1. RbAsH₄ [C2, No. 5]: DFT-HSE06 calculated direct gap E_g,dir 3.430 eV
2. LiCd2GaS4 [I-42m]: PBE0 calculated direct gap E_g,dir 3.727 eV
3. scheelite-type potassium tetraoxotechnetate(VII): DFT-PBEsol (remark: without LO-TO splitting) ω_max(Γ) 922 cm^-1
4. PtCo₄Ni₃ [Pmm2, No. 25], (010) biaxial strain, ε = +2%: DFT-PBEsol cell volume per atom 11 Å³ per atom
5. La₂NiFeSi₄ [Amm2, No. 38]: PET-OMat-S (machine-learned potential) (remark: without LO-TO splitting) ω_max(Γ) 379 cm^-1
6. TaPtCoZn [F4̄3m, No. 216]: DFT-PBEsol (remark: not the ground state) net magnetization 0.4 μ_B/atom
7. Cr₃Ge₅Se₂Te₆ [Cm, No. 8]: DFT-PBEsol net magnetization 0.8 μ_B/atom
8. ZrNiZnSi2 [I-4m2]: DFT-HSE06 calculated E_gap 0.0 eV
9. SrTaH7 [P21/m], at 12 GPa: DFT-PBEsol cell volume per atom 8 Å³ per atom
10. CsUAuSe₃ [Cmcm, No. 63]: DFT-r2SCAN cell volume per atom 31 Å³ per atom
11. NbCu₇ [Fm3̄m, No. 225], (001) in-plane biaxial strain of +1.6%, no out-of-plane cell relaxation: DFT-r2SCAN (remark: doubtful) net magnetization 0.2 μ_B/atom
12. Mg₃HfSe₂Br₆ [P2₁/c, No. 14]: PET-OMat-S (machine-learned potential) bulk modulus B_0 14 GPa
13. ZnWO4 [I41/a]: DFT-PBEsol density ρ 7.974 g/cm3, mean distance to the closest neighbouring atom 1.857 Å, a-axis length 4.836 Å, c lattice constant 11.15 Å, mean distance between the zinc site and the 8 closest atoms 2.278 Å [experiment: ZnWO4 (P2/c): density = 7.87 g/cm³]
14. CdPb₂ZnO₄ [Imm2, No. 44], pressurized to 2.5 GPa: DFT-HSE06 cell volume per atom 18 Å³ per atom
15. tetragonal GeS2 [I-42d]: DFT-PBEsol bulk modulus B_0 22 GPa [experiment: GeS2 (amorphous): bulk modulus = 13.5 GPa]
16. Co₂AgAl₃ [P3m1, No. 156]: DFT-PBEsol cell volume per atom 14 Å³ per atom
17. Au₄Sc₄TeSe₇ [Pm, No. 6]: DFT-HSE06 calculated direct gap E_g,dir 1.615 eV
18. SbNiF₆ [R3̄, No. 148], pressurized to 6 GPa: DFT-PBEsol cell volume per atom 12 Å³ per atom
19. Ba₂ZrPdO₆ [Fm3̄m, No. 225]: PBEsol+DMFT calculated E_gap 2.5 eV
20. MgYRh₂Si₂ [P3̄m1, No. 164]: DFT-PBEsol calculated E_gap 0.0 eV
21. CoNiGeSi [Pm], +1% biaxial strain in the (001) plane: DFT (LDA) D(E) averaged from about 0.2 eV below to about 0.2 eV above E_F 0.353 states/eV per atom
22. LiNb₁₃O₃₃ [C2/m, No. 12]: BEEF-vdW m_h* (harmonic average over directions) 8.467 m0
23. Ba₂ScAuS₆ [Fm3̄m, No. 225]: DFT-r2SCAN E_f -1.3 eV atom⁻¹
24. CaZnSiGeN4 [I-4], +2% biaxial strain in the (001) plane, other dimensions held: r2SCAN50 calculated E_gap 6.2 eV